Computed values

DFT-HSE06 gives the (10-10) facet of Sr3PdSn3Bi2 (P-62m, hexagonal) (7.1 Å film) (remark: doubtful: it includes the strain energy of another functional's geometry) a surface energy of 0.36 J/m².
DFT (LDA) gives the (100) facet of Na2TlPS4 (I-42m, tetragonal) (7.0 Å film) a computed band gap of 2.28 eV.